rMS-RPBEl predicts that a Sn substitutional on Sb in double perovskite Ba2YSbO6 (1 in every 4 substituted) has a calculated largest Eg near the Fermi energy of 4.300 eV and a calculated energy separation between the highest filled and lowest empty states of 0.000 eV.
hybrid DFT (HSE06) gives the neutral Se vacancy in ordered Mg0.25Zn0.75Se in P-43m, no. 215 (calculated in a cell of 32 atoms) a calculated largest Eg near the Fermi energy of 2.740 eV and a calculated energy separation between the highest filled and lowest empty states of 2.740 eV.
hybrid DFT (HSE06) gives Ga3Al2B10P15 in P1 (far pair) a calculated largest Eg near the Fermi energy of 1.395 eV and a calculated energy separation between the highest filled and lowest empty states of 1.395 eV.
HISS gives Sb substituting for Se in a sheet of Sn2S3Se (1 in 6) a calculated largest Eg near the Fermi energy of 1.090 eV, a calculated energy separation between the highest filled and lowest empty states of 1.090 eV, a net magnetic moment of the simulation cell (spin only) of 1 Bohr magnetons and a largest local spin magnetic moment μ_spin of 0.380 Bohr magnetons.
hybrid DFT (HSE06) predicts that P substituting for Sb (site 3 of 3) in GaAl5As3Sb3 in Pmm2 (1 in 6) has a calculated largest Eg near the Fermi energy of 1.472 eV and a calculated energy separation between the highest filled and lowest empty states of 1.472 eV.
DD-r2SCANH gives Be2Zn3SSe4 in I-4m2, no. 119 a calculated largest Eg near the Fermi energy of 3.492 eV and a calculated energy separation between the highest filled and lowest empty states of 3.492 eV.
DFT (LDA) predicts that CdHgZn5Te7 in R3m, no. 160 has a calculated largest Eg near the Fermi energy of 0.380 eV and a calculated energy separation between the highest filled and lowest empty states of 0.380 eV.
hybrid DFT (HSE06) gives a neutral Mg interstitial in MgCd6Te7 in Imm2 (28-atom cell) a calculated largest Eg near the Fermi energy of 0.866 eV and a calculated energy separation between the highest filled and lowest empty states of 0.866 eV.
In experiments on undoped GeBi2Te4 (R-3m), the band gap is 0.18 eV. hybrid DFT (HSE06) predicts that a Mg substitutional on Ge in GeBi2Te4 in R-3m, no. 166 (1 in every 4 substituted) has a calculated largest Eg near the Fermi energy of 1.187 eV and a calculated energy separation between the highest filled and lowest empty states of 1.187 eV.
r2SCAN+D4 predicts that a neutral Te antisite on the Ag site in RbAg3Te2 in P-3m1, no. 164 (calculated in a cell of 36 atoms) has a calculated largest Eg near the Fermi energy of 1.676 eV and a calculated energy separation between the highest filled and lowest empty states of 0.000 eV.
DFT (PBEsol) gives MnNiSe2O8 in P-3m1 (remark: not the ground state) a calculated largest Eg near the Fermi energy of 0.507 eV and a calculated energy separation between the highest filled and lowest empty states of 0.507 eV.
hybrid DFT (HSE06) predicts that a Ge substitutional on As (site 4 of 4) in Ga2Al2PAs3 in Cm, no. 8 (1 in every 12 substituted) has a calculated largest Eg near the Fermi energy of 1.683 eV and a calculated energy separation between the highest filled and lowest empty states of 0.000 eV.